Simulation summary

## m-ZrO2 (001) slab in vacuum (P21/c, 2 cation layers), with 2 H2O taken up on each face per 27 Å² cell
r2SCAN+rVV10 results
remark: not checked against measurements
average cation Bader charge in cation layer 1 from the surface (averaged over both surfaces): 2.67 e

## slab model of the orthorhombic Pbcn HfO2 (011) surface (free-standing, 8 cation layers), indexed on a 4.9 × 5.7 × 5.2 Å cell, bare
r2SCAN+rVV10 results
remark: not checked against measurements
average cation Bader charge in cation layer 1 from the surface (averaged over both surfaces): 2.56 e
average cation Bader charge in cation layer 2 from the surface (averaged over both surfaces): 2.63 e
average cation Bader charge in cation layer 3 from the surface (averaged over both surfaces): 2.66 e
average cation Bader charge in cation layer 4 from the surface (averaged over both surfaces): 2.66 e

## Pca2_1 Hf0.5Zr0.5O2 (011) slab in vacuum (8 cation layers), polar axis c, Hf and Zr in alternate planes, with 3 H2O taken up on each face per 37 Å² cell
r2SCAN+rVV10 results
remark: not checked against measurements
mean cation q_Bader (cation layer 1 from the +P face): 2.67 e
mean cation q_Bader (cation layer 2 from the +P face): 2.67 e
mean cation q_Bader (cation layer 3 from the +P face): 2.67 e
mean cation q_Bader (cation layer 4 from the +P face): 2.67 e
mean cation q_Bader (cation layer 5 from the +P face): 2.67 e
mean cation q_Bader (cation layer 6 from the +P face): 2.67 e

## I41/amd TiO2 (anatase) as a freestanding (112) slab 6 cation layers thick, with 1 NH3 taken up on each face per 29 Å² cell
r2SCAN+rVV10 results
remark: not checked against measurements
average cation Bader charge in cation layer 1 from the surface (averaged over both surfaces): 2.27 e
average cation Bader charge in cation layer 2 from the surface (averaged over both surfaces): 2.35 e
average cation Bader charge in cation layer 3 from the surface (averaged over both surfaces): 2.35 e